Simulation summary

Q: What does LAK give for tetragonal LiBSiO4 [I-4, tetragonal] (remark: doubtful: it includes the strain energy of another functional's geometry)?
A: The enthalpy of formation is -2.81 eV atom⁻¹.

Q: What does r2SCAN meta-GGA give for monoclinic TiRu2CN2 [Cm, monoclinic]?
A: The enthalpy of formation is -0.25 eV atom⁻¹.